DFT results

β-Si$_3$N$_4$(0001) with mixed NH$_2$ (6.0 per nm²) and NH (6.0 per nm²) termination, reaction N-H* + CoCp(CO)2 → N-Co(CO)2* + CpH (first ligand exchange), A = 1.50 nm² per surface cell by r2SCAN+rVV10 => new Co-N bond length in the product 1.75 Å